Calculated properties

r2SCAN+rVV10 run on borophosphosilicate glass (BPSG) with 3 B and 2 P atoms per 14 Si atoms (Si28B6P4O75 cell), reaction P-O + HBr → P-Br + H-O of one molecule with one P-O bond, at one 1.58 Å bond picked for a low transition state and for a low product, with the attacked P bonded to 4 O, and the leaving O to 1 P and 1 Si at an angle of 137° to the bond, with the molecule beside it, before it reacts (remark: the glass is a bond-switching model) finished: internuclear distance r between the attacked phosphorus and the leaving oxygen = 1.56 Å, P···Br separation of the attacked centre and the guest molecule's Br = 3.65 Å, distance between the attacking molecule's bromine and the transferring hydrogen = 1.49 Å, distance between the leaving O and the transferred H = 3.94 Å